InGa5NP4As (R3) / GFN1-xTB (tight binding) / transverse speed of sound in a polycrystal 2.878 km/s / elastic Debye temperature 344.0 K
Ca2AgAuCu2Si4 (C222) / PET-OMat-S (machine-learned potential) / transverse speed of sound in a polycrystal 2.714 km/s / elastic Debye temperature 345.0 K
TiSiO4 (Cmmm) / DFT-LDA / transverse speed of sound in a polycrystal 5.970 km/s / elastic Debye temperature 952.8 K
Cd3HgSe2STe (Cm) / Stillinger-Weber (force field) / transverse speed of sound in a polycrystal 2.058 km/s / elastic Debye temperature 223.8 K
Ba2Sr2AsBiO (Imm2) / vdW-DF3-opt2 / transverse speed of sound in a polycrystal 1.995 km/s / elastic Debye temperature 207.3 K
CdHg2Zn3Te6 (Pmm2) / DFT (PBEsol) / transverse speed of sound in a polycrystal 1.655 km/s / elastic Debye temperature 175.8 K
Ti3Cu (Immm) / DFT (PBEsol) / transverse speed of sound in a polycrystal 2.265 km/s / elastic Debye temperature 308.4 K
Fe5Ge (P-3m1) / HSE06 hybrid DFT / transverse speed of sound in a polycrystal 2.911 km/s / elastic Debye temperature 416.8 K
Li2PbBr4 (C2/m) / DFT (PBEsol) (remark: doubtful: two programs disagree under PBEsol) / transverse speed of sound in a polycrystal 0.978 km/s
GaAlNAs (Pmn2_1) / r2SCAN meta-GGA / transverse speed of sound in a polycrystal 3.400 km/s / elastic Debye temperature 446.1 K
GeHfO4 (Cmmm) / DFT (PBEsol) / transverse speed of sound in a polycrystal 3.824 km/s / elastic Debye temperature 570.0 K
Sc2InYN4 (Cm) / DFT (PBEsol) / transverse speed of sound in a polycrystal 4.444 km/s / elastic Debye temperature 635.6 K
AgPd2Sn (P4/mmm) / DFT (PBEsol) / transverse speed of sound in a polycrystal 1.492 km/s / elastic Debye temperature 198.7 K
KHIBr (P63mc) / DFT (PBEsol) / transverse speed of sound in a polycrystal 0.762 km/s / elastic Debye temperature 75.07 K
V2Cr2Mo (Amm2) / MACE-MPA-0 (machine-learned potential) / transverse speed of sound in a polycrystal 3.400 km/s / elastic Debye temperature 481.3 K
Cd2SrS3 (Immm) / SOGGA11 / transverse speed of sound in a polycrystal 2.438 km/s / elastic Debye temperature 285.5 K
Tl2HSBr (P21/m) / DFT (PBEsol) / transverse speed of sound in a polycrystal 0.918 km/s / elastic Debye temperature 104.8 K
Na2YBiO4 (P2/m) / DFT (PBEsol) / transverse speed of sound in a polycrystal 2.802 km/s / elastic Debye temperature 381.8 K
Ti3GeTe8 (P2) / DFT (PBEsol) / transverse speed of sound in a polycrystal 1.851 km/s / elastic Debye temperature 206.6 K
Pt7Ni2 (P-31m) / DFT (PBEsol) / transverse speed of sound in a polycrystal 2.173 km/s / elastic Debye temperature 300.4 K
ordered Zn0.5Cd0.5S0.25Se0.25Te0.5 (Fmm2) / revPBE0 / transverse speed of sound in a polycrystal 1.964 km/s / elastic Debye temperature 214.2 K
BiSbNb2O8 (P-1) / DFT (PBEsol) / transverse speed of sound in a polycrystal 2.630 km/s / elastic Debye temperature 364.8 K
YSc2AlInN5 (Cm) / DFT (PBEsol) / transverse speed of sound in a polycrystal 4.431 km/s / elastic Debye temperature 647.8 K
ordered FeSi0.25Ge0.75 (Im-3m) / vdW-DF2 / transverse speed of sound in a polycrystal 1.888 km/s / elastic Debye temperature 273.2 K